DFT results

Q: What does r2SCAN give for MgPd9Ga2 (space group P4/mmm)?
A: The C11 is 188 GPa, the C12 is 148 GPa, the C13 is 153 GPa, the C33 is 190 GPa, the C44 is 68.3 GPa and the C66 is 67.2 GPa.